Calculated properties

According to r2SCAN+rVV10, glassy boron magnesium oxynitride (B0.53Mg0.47O0.568N0.465) (remark: a learned potential made the glass) has a dielectric constant (electronic part) of 3.06 and a zero-frequency dielectric constant of 8.44. According to r2SCAN+rVV10, glassy silicon-carbon-hydrogen (64 at.% Si, 11 at.% C and 25 at.% H, 2.160 g/cm3) (remark: a learned potential made the glass; the alloy has partly unmixed) has a dielectric constant (electronic part) of 13.1 and a zero-frequency dielectric constant of 14.4. At the r2SCAN+rVV10 level, glassy Ta0.61Sr0.39O1.92 (remark: a learned potential made the glass) shows a dielectric constant (electronic part) of 3.64 and a zero-frequency dielectric constant of 14.7. At the r2SCAN+rVV10 level, glassy S0.36Sb0.35As0.29 (remark: a learned potential made the glass) shows a dielectric constant (electronic part) of 12.9 and a zero-frequency dielectric constant of 23.8. At the r2SCAN+rVV10 level, glassy Si0.51P0.26Y0.23O2.02 (remark: a learned potential made the glass) shows a dielectric constant (electronic part) of 2.53 and a zero-frequency dielectric constant of 6.22. At the r2SCAN+rVV10 level, glassy Sn0.45Zn0.28Ga0.19In0.08O1.58 (remark: a learned potential made the glass) shows a dielectric constant (electronic part) of 4.17 and a zero-frequency dielectric constant of 14.7. At the r2SCAN+rVV10 level, glassy Te0.7Ge0.18Si0.12 (remark: a learned potential made the glass) shows a dielectric constant (electronic part) of 13.6 and a zero-frequency dielectric constant of 25.4. At the r2SCAN+rVV10 level, amorphous Si27Sb8As7Se58 (remark: a learned potential made the glass) shows a dielectric constant (electronic part) of 6.03 and a zero-frequency dielectric constant of 8.26.